{"compound": "Ru3ZnGa2", "space_group": "P4/mmm", "method": "PET-OMat-S (machine-learned potential)", "lowest zone-center optical phonon frequency (negative if imaginary) [1/cm]": 103.1}
{"compound": "Ga3AlP2N2", "space_group": "Pm", "method": "TM", "formation energy [eV atom⁻¹]": -0.44}
{"compound": "PdIn2", "space_group": "I4/mcm", "system": "+0.8% biaxial strain in the (100) plane", "method": "LDA", "density of states within about 0.2 eV of the Fermi energy [states/eV per atom]": 0.384}
{"compound": "Sn2BiSbSe5", "space_group": "Cm", "method": "GGA-PBEsol", "remark": "without LO-TO splitting", "top zone-centre optical mode [1/cm]": 160}